Calculations on rock-salt yttrium monoselenide (Fm-3m) with N12 yield a density of states N(E) averaged over approximately E_F ± 0.4 eV of 0.487 states/eV per atom and a maximum zone-centre phonon frequency ω_max of the modelled cell of 209.6 cm⁻¹.